First-principles data

mBJ predicts that ordered AgIn₀.₅Ga₀.₅Se₀.₅Te₁.₅ [P1, #1] has a hole mass (harmonic mean over directions) of 0.309 m_e. r²SCAN gives a (101)-oriented surface of La₂Sb₂Y [P4/mbm, #127] (7.7 Å film) an ionization energy of 3.2 eV. optPBE-vdW predicts that ordered Re₃Fe₃Al₁.₅Ga₀.₅ [Fmm2, #42] (remark: doubtful: it includes the strain energy of another functional's geometry) has a formation energy of 0.0 eV/atom. r²SCAN gives the V_{Be} (q = 0) defect in beryllium monoxide (BeO) [Pm3̄n, #223] (48-atom cell, O-rich) a formation energy of 2.8 eV. optPBE-vdW gives a (101̄0)-oriented surface of GeTi₂ [P6̄2m, #189] (17.9 Å film) a work function of 4.1 eV. PBEsol predicts that As substituting for N (site 2 of 2) in Nb6CN2 [P312] (1 in 6) has a density of states within about 0.4 eV of the Fermi level of 0.419 states/eV per atom. PET-OMat-S (machine-learned potential) predicts that CrHfP [Pnma, #62] has a volume of 14 Å³/atom. HSE06 predicts that a (112̄0)-oriented surface of MoO₂Sc [R3̄m, #166] (4.5 Å film) (remark: doubtful: a missing or small moment may come from starting with too little spin, or none) has a calculated band gap of 0.0 eV.